a-InGaO (In:Ga = 1:2), 48 Ga atoms, undefected host, quenched structure no. 7 by LAK on r2SCAN geometries (remark: such values missed their lab check; a learned potential made the glass) -> mean absolute C_Q(⁷¹Ga) (all sites) 17.0 MHz, site-averaged magnitude of the ⁷¹Ga NMR quadrupolar coupling C_Q (31 sites with 4 O in the first coordination shell) 17.4 MHz, site-averaged magnitude of the ⁷¹Ga NMR quadrupolar coupling C_Q (14 sites with 5 O in the first coordination shell) 16.6 MHz, site-averaged magnitude of the ⁷¹Ga NMR quadrupolar coupling C_Q (3 sites with 6 O in the first coordination shell) 15.4 MHz